Task: estimate the rVV10 result for InGeTe3 [#162].
Answer: incompressibility 32 GPa

Q: What does PET-OMat-S (machine-learned potential) give for LaInTe [#129]?
A: The Hill-averaged shear modulus GH is 19.24 GPa, the modulus of elasticity (Hill average) is 49.99 GPa, the single-crystal elastic constant C11 is 76.61 GPa, the single-crystal elastic constant C12 is 63.66 GPa, the single-crystal elastic constant C13 is 18.85 GPa and the single-crystal elastic constant C33 is 49.39 GPa.

Task: estimate the HSE06 result for Hf2RhCu3 [#99] (at p = 16 GPa) (remark: without LO-TO splitting).
Answer: highest optical phonon frequency at Γ 232 cm-1

Task: estimate the r2SCAN+SOC result for Y2ScInN4 [Pmmm].
Answer: E_form -1.45 eV atom⁻¹